Calculated properties

We ran r2SCAN on a Mg6SSe5(010) slab (space group C2/m, #12) (film thickness 5.7 Å) and found that its surface energy is 0.9 J/m2. We ran PBEsol on a (110) thin film of ThSb (≈11 Å thick, Th → Gd substitution at the outermost Th sites) and found that its theoretical band gap is 0.0 eV. When a two-dimensional structure of AlCrSe3 (space group P2_1/m, #11) (2 ML) is calculated with rVV10, the net magnetic moment is 0.6 μB/atom. We ran PBEsol on a ZnLa2Si(010) slab (space group P2_1/m, #11) (film thickness 8.2 Å) and found that its work function is 2.7 eV. When a neutral Te vacancy (site 4 of 8) in CdZnTe2 (space group R3m) (48-atom cell, from the pure elements) is calculated with HSE06 (remark: doubtful: it includes the strain energy of another functional's geometry), the formation energy is 2.5 eV. We ran PBEsol on Cd_Ga in GaAu2Sr5 (space group Fmmm, #69) (1/4 substitution) and found that its substitution energy is 0.0 eV. We ran HSE06 on Va_Mo^0 in MoNb3 (space group P4/mmm, #123) (32-atom supercell) and found that its density of states within about 0.4 eV of the Fermi level is 0.951 states/eV per atom. We ran SevenNet-0 (machine-learned potential) on Rb2Pt3Se4 (space group Fmmm) and found that its formation energy is -0.7 eV/atom. When FrBrCl3 (space group P1, #1) is calculated with HSE06, the theoretical widest gap near the Fermi level is 3.700 eV and the theoretical gap between filled and empty levels is 3.700 eV. When Zr6N5O (space group C2/m, #12) is calculated with MACE-MPA-0 (machine-learned potential), the formation energy is -1.9 eV/atom. We ran PBEsol on Va_Nb^0 (site 5 of 5) in Al3MoNb12 (space group Pmmm, #47) (32 atoms per supercell, pure elements as reference) and found that its formation energy is 2.9 eV. When PtHf3S8 (space group C2/m, #12) is calculated with B3LYP, the theoretical widest gap near the Fermi level is 2.268 eV and the theoretical gap between filled and empty levels is 2.268 eV.